{"formula": "additional Ar atom in a-WN", "case": "mean value for the set of cells", "xc": "DFT (r2SCAN)", "remark": "not checked against measurements; a most stable site has a host atom moved to another place, and a lower one may have been missed; leaves out a cell with no converged saddle; a learned potential made the glass", "zero-point correction to the activation energy of diffusion [eV]": 0.01}
{"formula": "additional N atom in a-Ti37Al27C36", "case": "mean value for the set of cells", "xc": "DFT (r2SCAN)", "remark": "not checked against measurements; the glass itself settled at a site, which makes this unsure; a cell of the glass isn't fully settled; the settled glass's own saddles weren't calculated, which makes the barrier unsure; a most stable site has a host atom moved to another place, and a lower one may have been missed; a learned potential made the glass", "zero-point correction to the activation energy of diffusion [eV]": -0.02}